When Ca(N3)2 (Fddd) is measured, the formation enthalpy is 3.5 kcal/mol (298 K). We ran r²SCAN on Ca(N3)2 (I422) and found that its heat of formation is -0.17 eV/atom.

We ran HSE on LiMgAlH$_{6}$ (P-31c, No. 163) and found that its theoretical direct gap E$_{g}$^dir is 4.93 eV.

When Tl3GaF6 (C2/c) is calculated with GGA-PBE, the heat of formation is -2.16 eV/atom.

When NaCa$_{2}$LaS$_{4}$ (I4/mmm, No. 139) is calculated with HSEsol, the cell volume per atom is 23.5 Å³ per atom.

We ran r²SCAN+rVV10 on potassium tetrachlorochromate(II) (P2$_{1}$/c, No. 14) and found that its crystal density is 2.40 g cm⁻³, its decomposition energy ΔE$_{d}$ (compound minus competing phases) is 15 meV per atom and its E$_{coh}$ is 3.49 eV/atom.

We ran r²SCAN on Rh$_{2}$BiSb (P2$_{1}$/m, No. 11) (non-spin-polarized) and found that its G is 48 GPa and its E is 129 GPa.

We ran HSE on LuBiTe$_{2}$S (Pnma, No. 62) and found that its theoretical direct gap E$_{g}$^dir is 1.77 eV.

We ran r²SCAN+rVV10 on Li$_{4}$NBr (R-3m, No. 166) and found that its cell volume per atom is 13.5 Å³ per atom.

When Tm$_{2}$Pd$_{3}$PtSn$_{2}$ (R3m, No. 160) is calculated with GGA-PBE, the decomposition energy ΔE$_{d}$ (compound minus competing phases) is 17 meV per atom.

When CuCr2VO6 (R3) is calculated with r²SCAN, the heat of formation is -2.13 eV/atom.

As measured, Cs2SnI2Cl2 (I4/mmm) has a band gap of 2.62 eV. When Cs$_{2}$SnI$_{2}$Cl$_{2}$ (Fmm2, No. 42) is calculated with HSE, the theoretical electronic band gap is 2.12 eV.

We ran r²SCAN+U+rVV10 on K3Fe8F24 (Cmmm) (remark: the magnetic order is undecided) and found that its magnetization M is 0.00 μ_B/atom.